Computed values

| compound | system | method | remark | result |
|---|---|---|---|---|
| β-gallium sesquioxide | Mg$_{Ga}$ defect, 6-coordinate Ga site, mean Ga–O bond length 2.00 Å, spin-only moments 2 μB (charge +1) and 1 μB (charge 0), charge 0 in a higher-lying local minimum | HISS | - | mass-weighted atomic displacement between the relaxed +1 and 0 charge states 2.82 amu^½ Å; largest atom displacement on changing charge state, +1/0 0.22 angstrom |
| gas-phase dissociative ionization e⁻ + HfF(NMe2)2 → Hf(NMe2)2⁺ + F + 2 e⁻ | - | PBE0-D3(BJ)//ωB97X-D3(BJ) | not checked against measurements | minimum energy thermochemically required for the reaction at 0 K 12.36 eV |